a-InGaZnO4 (low density, 5.24 g/cc), O atom (bonded to 1 In and 2 Ga; 2.96 Å from the defect) at interstitial H (charge -1; as a hydroxyl; nearest metals Zn at 2.5 Å, Ga at 2.7 Å, In at 2.9 Å, Ga at 3.3 Å and Ga at 3.6 Å) by r2SCAN (remark: such values missed their lab check; a learned potential made the glass; metals trap two of the electrons, and in HSE06 such forms are almost never as stable as charge +1; includes a lasting rearrangement of the glass) -> quadrupole coupling C_Q of ¹⁷O 5.81 MHz, field-gradient asymmetry η 0.42